Simulation summary

orthorhombic Pd5AgAu6 (#65) by r2SCAN => mean Bader charge on palladium atoms 0.06 e, mean Bader charge on silver atoms 0.27 e, mean Bader charge on gold atoms -0.09 e
orthorhombic CaSc3S4 (#65) by r2SCAN => daylight transmission at 10 nm thickness 86 %, spectral width of the hyperbolic regime 0.00 eV, average interband dielectric loss factor ε″ over the 800–2500 nm band 7.5
cubic LiMgAuSn (#216) by r2SCAN => Au 5d contribution to N(E_F) in states per eV per Au atom 0.055, Sn 5s contribution to N(E_F) in states per eV per Sn atom 0.059, Sn 5p contribution to N(E_F) in states per eV per Sn atom 0.14
hexagonal Zr6PtBi2 (#189) by r2SCAN => shear modulus G 58.7 GPa, modulus of elasticity 151 GPa, ν 0.28, ρ_calc 9.40 g/cc, B 116 GPa, A_U 0.17
SnHPO3 (Cc) by r2SCAN+rVV10 => V_zz(Sn) -24.6 ×10²¹ V/m², tin electric field gradient (EFG) asymmetry parameter 0.21, V_zz(H) 1.69 ×10²¹ V/m², hydrogen electric field gradient (EFG) asymmetry parameter 0.01, size of the H NMR quadrupolar coupling C_Q 0.117 MHz, highest zero-field quadrupole resonance frequency of the H nuclei 0.088 MHz
orthorhombic Na4RaBr6 (#63) by r2SCAN+rVV10 => volume 28.9 Å³ per atom
orthorhombic VRuRhPt (#47) by r2SCAN => plasma energy 5.52 eV, rms electron group velocity at E_F 5.89 ×10⁵ m/s, ρλ 10.0 ×10⁻¹⁶ Ω m², minimum plasma frequency 5.09 eV, ω_p,max 6.12 eV, product of resistivity and electron mean free path along the most favourable axis 8.22 ×10⁻¹⁶ Ω m²
triclinic nickel hydrazinium sulfate (#2) by r2SCAN+U+rVV10 => Ni 3d electron count per atom (filled states) 8.2, VBM-referenced center of mass of the occupied Ni 3d partial DOS -2.45 eV, N 2p electron count per atom (filled states) 3.8, VBM-referenced center of mass of the occupied N 2p partial DOS -6.74 eV, H 1s electron count per atom (filled states) 0.4, VBM-referenced center of mass of the occupied H 1s partial DOS -7.43 eV
EuCm3(PO4)4 (Cm) by r2SCAN => E_hull 9 meV per atom, cohesive energy E_c 6.12 eV/atom, ρ_calc 6.85 g/cc, net magnetic moment 13 μB per formula unit
Ti2V4Al3N3 (C2/c) by r2SCAN => magnetic moment 0.00 μB/atom
ZnP4O11 (P-1) by r2SCAN => electron mass 15° off the [011] direction 0.54 m_0, conduction-band effective mass normal to that direction 0.53 m_0
NaCO2Cl (C2/m) by r2SCAN shifted to the HSE06 gap => n_b(589 nm) 1.45, index of refraction at 589 nm for light polarized 55° from the c-axis 1.45, refractive index at 589 nm in a direction 31° from the a axis 1.68
tetragonal Ba2InGa3Sn4 (#115) by r2SCAN => CIELAB lightness L* 82, CIE a* -1, b* (CIELAB color) -2, CIELAB chroma C* 3
Na2PaSb2Se6 (C2/m) by r2SCAN+rVV10 => electron density-of-states effective mass 2.4 m_0, effective DOS N_c (T = 300 K) 9.5e+19 cm⁻³, splitting between the lowest CB and the next like-spin CB 0.19 eV, separation between E_c↑ and E_c↓ 0.01 eV, density of states effective mass of holes 20 m_0, N_V (300 K) 2.3e+21 cm⁻³
monoclinic Ca2HfVO6 (#12) by r2SCAN+U => elastic constant C46 -7.3 GPa
orthorhombic RaGeO3 (#19) by r2SCAN => volume 18.1 Å³ per atom
monoclinic LiFe(SeO4)Cl (#11) by r2SCAN+U shifted to the HSE06 gap => refractive index at 589 nm for light polarized along c 1.80, n_b(589 nm) 1.82, index of refraction along a at a wavelength of 589 nm 1.87
tetragonal Zr2AgIn (#139) by r2SCAN => CIELAB lightness L* 73, CIE a* 2, b* (CIELAB color) -2, CIELAB chroma C* 3
monoclinic Zr3Co3Si (#12) by r2SCAN => Zr 4d electron count per atom (filled states) 3.2, mean energy of the filled zirconium 4d states measured from the Fermi level -2.18 eV, Co 3d electron count per atom (filled states) 7.8, mean energy of the filled cobalt 3d states measured from the Fermi level -2.14 eV, Si 3p electron count per atom (filled states) 3.1, mean energy of the filled silicon 3p states measured from the Fermi level -3.71 eV
orthorhombic Ba2AgSi3 (#69) by r2SCAN => interband ε_2 at 3 eV 13, interband ε_2 at 5 eV 7.2
rhombohedral Pd2CuAu (#160) by r2SCAN => CIELAB lightness L* 84, CIE a* 0.00, b* (CIELAB color) 5, CIELAB chroma C* 5
orthorhombic Y3Pt4Si4 (#71) by r2SCAN => small-sphere absorption in water over the 400–700 nm range 22 μm²/μm³, small-sphere absorption in water over the 700–1350 nm range 8.7 μm²/μm³
hexagonal ThTc2 (#194) by r2SCAN => Th 6d electron count per atom (filled states) 2.9, mean energy of the filled thorium 6d states measured from the Fermi level -2.53 eV, Th 5f electron count per atom (filled states) 0.6, mean energy of the filled thorium 5f states measured from the Fermi level -1.50 eV, Tc 4d electron count per atom (filled states) 6.0, mean energy of the filled technetium 4d states measured from the Fermi level -2.32 eV
Li2NbBr6 (R-3) by r2SCAN+rVV10 => magnetisation μ_0M 0.050 T